Computed values

With r²SCAN, we obtain for an O vacancy near the interface of SiO2 on 4H-SiC(1-100) (4.6 Å into the amorphous SiO2 from interface 2, at a site bonded to 2 Si) (remark: one site in one model; the same calculation in HSE06 missed its lab check) a transition level above valence band of 4H-SiC (+1/0) of 1.76 eV.